Computed values

With HSE06, we obtain for the point defect Ag_Hf in monoclinic HfO₂ in P2₁/c (N↑ − N↓ equivalent to 1 μB at q = +2 and 0 μB at q = +1, higher-lying local minimum at q = +1) (remark: from an extrapolated curve; such values missed their lab check) a relaxation energy (charge +2, from the geometry of charge +1) of 0.95 eV and a Huang Rhys factor (charge +2, from the geometry of charge +1) of 28.
Calculations on C_Si–Hᵢ in 4H-CSi in P6₃mc (at the k site of Si, total magnetic moment 1 μ_B for q = 0 and 0 μ_B for q = -1) with DD-r2SCAN (remark: such values missed their lab check) yield a relaxation energy (charge 0, from the geometry of charge -1) of 0.83 eV, a Huang Rhys factor (charge 0, from the geometry of charge -1) of 5.0, an effective phonon energy (charge 0, along the 0/-1 configuration coordinate) of 174 meV, a relaxation energy (charge -1, from the geometry of charge 0) of 0.52 eV, a Huang Rhys factor (charge -1, from the geometry of charge 0) of 3.2 and an effective phonon energy (charge -1, along the 0/-1 configuration coordinate) of 173 meV.
With r2SCAN, we obtain for the point defect Gaᵢ in monoclinic Ga₂O₃ (net magnetization 0 μB (q = +3), 1 μB (q = +2)) (remark: one charge is never the lowest (negative U); such values missed their lab check) a relaxation energy (charge +3, from the geometry of charge +2) of 1.40 eV, a Huang Rhys factor (charge +3, from the geometry of charge +2) of 37, an effective phonon energy (charge +3, along the +3/+2 configuration coordinate) of 33 meV and an effective phonon energy (charge +2, along the +3/+2 configuration coordinate) of 29 meV.
Calculations on the point defect Bi_Si in β-N₄Si₃ (net magnetization 0 μB (q = +1), 1 μB (q = 0)) with r2SCAN (remark: one charge is never the lowest (negative U); such values missed their lab check) yield a relaxation energy (charge +1, from the geometry of charge 0) of 0.77 eV, a Huang Rhys factor (charge +1, from the geometry of charge 0) of 11, an effective phonon energy (charge +1, along the +1/0 configuration coordinate) of 61 meV, a relaxation energy (charge 0, from the geometry of charge +1) of 0.83 eV, a Huang Rhys factor (charge 0, from the geometry of charge +1) of 12 and an effective phonon energy (charge 0, along the +1/0 configuration coordinate) of 60 meV.
Calculations on the point defect Ta_Si in c-Si (net magnetization 0 μB (q = +1), 1 μB (q = 0)) with HSE06 (remark: such values missed their lab check) yield a relaxation energy (charge +1, from the geometry of charge 0) of 0.13 eV and a relaxation energy (charge 0, from the geometry of charge +1) of 0.51 eV.
With HSE06, we obtain for the point defect Hᵢ in hexagonal La₂O₃ in P3̄m1 (net magnetization 0 μB (q = +1), 1 μB (q = 0)) (remark: one charge is never the lowest (negative U); from an extrapolated curve; such values missed their lab check) a relaxation energy (charge 0, from the geometry of charge +1) of 0.76 eV and a Huang Rhys factor (charge 0, from the geometry of charge +1) of 23.
With HISS, we obtain for the point defect P_Si in HfO₄Si in I4₁/amd (net magnetization 0 μB (q = +1), 1 μB (q = 0)) (remark: one charge is never the lowest (negative U); from an extrapolated curve; such values missed their lab check) a relaxation energy (charge 0, from the geometry of charge +1) of 3.39 eV and a Huang Rhys factor (charge 0, from the geometry of charge +1) of 67.
With HISS, we obtain for the point defect As_Ga in hexagonal GaN (net magnetization 0 μB (q = +2), 1 μB (q = +1)) (remark: one charge is never the lowest (negative U); from an extrapolated curve; such values missed their lab check) a relaxation energy (charge +1, from the geometry of charge +2) of 1.34 eV and a Huang Rhys factor (charge +1, from the geometry of charge +2) of 31.
With HSE06, we obtain for Ga on Al's site in alpha-Al2O3 in R-3c (net spin 1 μB at charge -1 and 0 μB at charge -2) (remark: one charge is never the lowest (negative U); such values missed their lab check) a relaxation energy (charge -1, from the geometry of charge -2) of 1.71 eV, a Huang Rhys factor (charge -1, from the geometry of charge -2) of 38, an effective phonon energy (charge -1, along the -1/-2 configuration coordinate) of 38 meV, a relaxation energy (charge -2, from the geometry of charge -1) of 1.55 eV, a Huang Rhys factor (charge -2, from the geometry of charge -1) of 34 and an effective phonon energy (charge -2, along the -1/-2 configuration coordinate) of 38 meV.
Calculations on a vacancy of Ga next to a vacancy of O in InGaZnO4 in P2/m (with its cations ordered, on the O site with 2 Ga + 2 Zn neighbours at a mean 1.99 Å, net spin 1 μB at charge 0 and 0 μB at charge -1) with r2SCAN (remark: such values missed their lab check) yield a relaxation energy (charge 0, from the geometry of charge -1) of 0.42 eV, a Huang Rhys factor (charge 0, from the geometry of charge -1) of 8.8, an effective phonon energy (charge 0, along the 0/-1 configuration coordinate) of 32 meV, a relaxation energy (charge -1, from the geometry of charge 0) of 0.45 eV, a Huang Rhys factor (charge -1, from the geometry of charge 0) of 9.4 and an effective phonon energy (charge -1, along the 0/-1 configuration coordinate) of 33 meV.
Calculations on W on Hf's site in HfZrO4 in Pc (net spin 1 μB at charge +1 and 2 μB at charge 0) with HISS (remark: such values missed their lab check) yield a relaxation energy (charge +1, from the geometry of charge 0) of 1.02 eV, a Huang Rhys factor (charge +1, from the geometry of charge 0) of 18, an effective phonon energy (charge +1, along the +1/0 configuration coordinate) of 51 meV, a relaxation energy (charge 0, from the geometry of charge +1) of 1.04 eV, a Huang Rhys factor (charge 0, from the geometry of charge +1) of 18 and an effective phonon energy (charge 0, along the +1/0 configuration coordinate) of 50 meV.
Calculations on a vacancy of P in zinc-blende InP in F-43m (net spin 1 μB at charge +2 and 0 μB at charge +1) with r2SCAN (remark: one charge is never the lowest (negative U); one charge would lose its carrier to a band; such values missed their lab check) yield a relaxation energy (charge +1, from the geometry of charge +2) of 0.61 eV.